Calculated properties

Compound & Space group & System & Method & Remark & Result & experiment \\
\hline
BiSbSeTe2 & Cm & neutral Te vacancy (site 2 of 4), 30-atom cell & PBE+D3(BJ) & - & calculated largest E_g near the Fermi energy 0.361 eV; calculated energy gap between occupied and unoccupied states 0.361 eV & - \\
polar orthorhombic zirconia(100) surface & - & film thickness 8.0 Å & GGA-PBEsol & - & electron affinity (EA) 3.47 eV & ZrO2 (phase not stated): electron affinity = 2.4 eV \\
CoNiSi4 & Pmmn & neutral N interstitial, 24-atom cell, from the pure elements & SevenNet-0 (machine-learned potential) & - & defect formation enthalpy ΔH_f 1.02 eV & - \\
Hf3C2N & I4/mmm & neutral C vacancy, 30-atom cell, from the pure elements & PET-OMAD-S (machine-learned potential) & - & defect formation enthalpy ΔH_f 1.87 eV & - \\
C3 Hf2 Ta1(010) surface & Immm & film thickness 9.1 Å & LDA & doubtful: it includes the strain energy of another functional's geometry & γ_surf 2.05 J/m^2 & - \\
Cl1 Lu1 O3 Ti1(100) surface & C2/m & film thickness 4.8 Å & GGA-PBE & - & avg. NN distance r_NN 2.040 angstrom; z_max − z_min of the slab's atomic positions 3.170 angstrom; shortest interatomic distance 1.801 angstrom & - \\
Pb3 S4 Sn1 & Cmmm & - & GGA-PBEsol & - & atomic volume 25.2 Å3/atom & - \\
Cu3 In2 O6 Sc1(010) surface & C2/m & film thickness 14.8 Å & GGA-PBEsol & - & E_vac − E_VBM 4.39 eV & - \\
Ge1 Si4(100) surface & C2/m & d_slab = 16.9 Å, hydrogen termination & GGA-PBEsol & - & calculated minimum direct band gap 0.852 eV & - \\
tantalum nitride & - & (10-10)-oriented film, thickness t ≈ 8 Å & GGA-PBE & - & lattice constant a 2.922 angstrom; unit cell dimension b 5.232 angstrom; avg. NN distance r_NN 2.095 angstrom; z_max − z_min of the atomic positions 5.632 angstrom & - \\
Ba4 O12 Pb3 Zr1 & Im-3m & - & SevenNet-0 (machine-learned potential) & - & formation energy per atom -2.12 eV per atom & - \\
Ga4 S1 Se1 Te2 & - & ultrathin sheet & revPBE+D3 & doubtful & E_vac − E_VBM 4.66 eV & - \\
Bi1 Cd1 Sb1 Sn1 & R3m & aluminum on the cadmium site, x_Al = 14.3% & GGA-PBEsol & - & density of states within about 0.4 eV of the Fermi energy 0.188 states/eV per atom & - \\
Ni1 Si2 Ti1(100) surface & Pmn2₁ & film thickness 7.6 Å & GGA-PBEsol & - & workfunction 4.35 eV & - \\
rock-salt barium telluride(110) surface & - & film thickness 10.0 Å & PBE+D3 & - & electron affinity (EA) 1.86 eV & BaTe (cubic, Fm-3m): electron affinity = 1.43 eV (298 K) \\
LiTi3S6 & P-3m1 & Cl substituting for S (site 2 of 3), 1 in 18 & MACE-MPA-0 (machine-learned potential) & doubtful: it includes the strain energy of another functional's geometry & energy of substitution -0.95 eV & - \\
ReMo3S5Se3 & Pm & - & PBE+D3(BJ) & - & formation energy per atom -0.73 eV per atom & - \\
SnSi5C6 & P3m1 & Ga substituting for Sn, 1 in 4 & r²SCAN & doubtful: it includes the strain energy of another functional's geometry & energy of substitution -1.53 eV & - \\
B2 N1 P1 & P-4m2 & oxygen on the nitrogen site, 1 of 8 replaced & GGA-PBE & doubtful & total spin moment per cell 0.106 μB; largest local spin magnetic moment μ_spin 0.014 μB & - \\
Mo1 S4 V1 & P-6m2 & iron on the vanadium site, 1 of 4 replaced & LDA & - & density of states within about 0.4 eV of the Fermi energy 0.161 states/eV per atom; largest local spin magnetic moment μ_spin 0.000 μB & - \\
hcp nickel & P6₃/mmc & substitutional copper, x_Cu = 6.25% & GGA-PBEsol & - & lattice constant a 2.450 angstrom; cell length c 4.026 angstrom; average nearest-neighbor distance at the 12-coordinate dopant site 2.465 angstrom; volumetric strain based on volume per atom 0.516 % & - \\
Pt2 Se4 Te2 Ti1 & - & ultrathin sheet & revPBE & doubtful & E_vac − E_VBM 4.55 eV & - \\
Ca2 Cl1 Sb1 & P3m1 & - & GGA-PBEsol & - & formation energy per atom -1.48 eV per atom & - \\
O1 S1 Zn2(010) surface & Cm & film thickness 10.4 Å & PET-OMat-S+D3(BJ) (machine-learned potential) & - & γ_surf 0.72 J/m^2 & - \\